{"formula": "MgRuIrGa", "sg": "F-43m", "xc": "r2SCAN", "room-temperature resistivity [μΩ cm]": 12.5}
{"formula": "Ag2BaBr8", "sg": "I422", "xc": "r2SCAN", "remark": "doubtful: it relaxed to a cell whose proportions differ from the given one's by over 8%", "mean atomic volume [Å3/atom]": 33.8}
{"formula": "AlIr2Sr2Si", "sg": "P4mm", "case": "(001)-plane biaxial strain: -4.5%", "xc": "r2SCAN", "calculated bandgap energy [eV]": 0.00}
{"formula": "AuPt", "sg": "Pmmn", "xc": "PBEsol", "room-temperature resistivity [μΩ cm]": 9.1, "lab value": "Au0.5Pt0.5 (alloy): resistivity = 43.5 μΩ cm (quenched single-phase solid solution, approximate maximum near 50% Au)"}